Calculated properties

Cs$_{2}$Eu$_{2}$AsSb in P4mm | SevenNet-0 (machine-learned potential) (remark: doubtful: it relaxed to a cell whose proportions differ from the given one's by over 8%) | bulk modulus 16 GPa
Fe$_{3}$Co in Immm, +4.5% biaxial strain parallel to (010) | r2SCAN | lattice constant a 2.960 Å | lattice constant b 3.888 Å | lattice constant c 8.451 Å | density 7.735 g/cm³ | mean distance to the nearest neighbour 2.444 Å | shortest distance from Fe to its first shell of neighbours 2.443 Å
NiAlCl$_{6}$ in C2/m | optPBE-vdW | density of states within about 0.4 eV of the Fermi level 0.327 states/eV per atom | spin polarisation near the Fermi level 79.34 % | largest spin moment on one atom 0.671 μB
Ga$_{2}$In$_{2}$B$_{2}$AsSb$_{5}$ in Pmm2, at 4.5 gigapascals | PBEsol | density of states within about 0.4 eV of the Fermi level 0.073 states/eV per atom
Fe$_{5}$PtCoNi$_{3}$ in P4mm, (001) plane strained biaxially by +1.6%, remaining dimensions unchanged | r2SCAN | density of states within about 0.2 eV of the Fermi level 0.656 states/eV per atom | spin polarisation near the Fermi level -62.72 % | largest spin moment on one atom 3.221 μB
zinc gallate in Cmcm | r2SCAN | formation energy -1.88 eV per atom
CsRbPdGe2 in P-6m2 | OFR2 | calculated smallest direct gap 0.402 eV
KIBr$_{6}$ in P-1 | HSE06 | calculated band gap 2.76 eV
FeAgCu$_{2}$ in I-4m2 | MACE-MPA-0 (machine-learned potential) | formation energy 0.28 eV per atom
Ti$_{2}$TaNbCo$_{4}$Al$_{4}$ in Cm, -1.5% biaxial strain parallel to (001) | mBEEF | calculated band gap 0.00 eV
Ag$_{2}$PdSn in P2$_{1}$/m, +3% shear, axes [010] and [100] | r2SCAN | mean distance to the nearest neighbour 2.805 Å | shortest distance from Pd to its first shell of neighbours 2.758 Å | longest distance from Pd to its first shell of neighbours 3.069 Å
InSbSe$_{2}$ in P4/mmm | HSE06 | calculated band gap 0.00 eV